Computed values

MACE-MPA-0 (machine-learned potential) predicts that tetragonal ordered Cd0.2Hg0.8Se0.4Te0.6 [I-4m2] has an elastic constant C44 of 19.23 GPa, a Poisson's ratio from the Hill-averaged bulk and shear moduli of 0.339, an isotropic aggregate VP of 2.801 km/s, a S-wave velocity of the polycrystalline material of 1.382 km/s and a Debye temperature (elastic) of 141.8 K. r2SCAN predicts that trigonal InCuAgAu (11-20) [P3m1] (film thickness 8.9 Å) (remark: doubtful) has a mean density of states in a window of roughly ±0.2 eV centred on EF of 0.360 states/eV per atom.